Compound  Space group  Method  Volume [Å^3/atom]
rhombohedral Sc$_2$Zr$_5$O$_{10}$Se$_2$S  R3m  r²SCAN+rVV10  14
Cr5Mn4FeH10  P4/m  r²SCAN  7